DFT results

A neutral Cu interstitial defect in Rb₂CdCl₂Br₂ in I4/mmm (35-atom cell, from the pure elements) was studied in r2SCAN+rVV10, where its formation energy E_f equals 2.44 eV. Within vdW-DF3-opt1, Bi incorporated on the Sn sublattice (site 1 of 2) in CaRu₄Sn₆ in I4̄2m (1 in 18) (remark: doubtful: it includes the strain energy of another functional's geometry) is found to have a ΔE_sub of 0.31 eV. Within LDA, a (110) film of ZrTaRu (about 11 Å thick, with Co for the outermost Ru) is found to have a net magnetization of 0.00 μB per atom. Within r2SCAN+rVV10, Se incorporated on the Mo sublattice in MoAs₂ (molybdenum diarsenide) in C2/m (1 in 12) is found to have a N(E) within ~0.4 eV of EF of 0.378 states/eV per atom. Within r2SCAN, Sc₂AsSb(110) in P4/mmm (14.0 Å film) (remark: doubtful) is found to have an electron work function of 4.36 eV. Within HSE06, a film with its surfaces parallel to the (0001) planes of NbNi₃ (about 13 Å thick, with Ti for the outermost Nb) is found to have an electron work function of 4.71 eV. GeSi₆C in Pmm2 was studied in HSE06, where its N(E) within ~0.4 eV of EF equals 0.028 states/eV per atom. Mo₃Ru₂Ni(112̄0) in P6̄m2 (5.4 Å film) was studied in PBEsol, where its E_surf equals 2.90 J/m2. A neutral S vacancy (site 1 of 3) in TiPtS₃Se in Cm (36-atom cell, from the pure elements) was studied in HSE06+D3(BJ) (remark: doubtful: it includes the strain energy of another functional's geometry), where its formation energy E_f equals 1.81 eV. Within BLYP, Cd incorporated on the Cu sublattice in Co₂CuAl₃ in P4/mmm (1 in 4) is found to have a N(E) within ~0.4 eV of EF of 0.448 states/eV per atom. Within r2SCAN, Na₆OTe₂ in P3̄m1 is found to have an atomic volume of 23.2 Å³/atom. Within PBEsol+DMFT, A15 Ti₃Ir in Pm3̄n is found to have a largest screened d-shell local moment in the paramagnetic phase of 0.197 Bohr magnetons, a largest equal-time local magnetic moment of any d shell of 1.634 Bohr magnetons and a quasiparticle mass enhancement 1/Z of 1.195.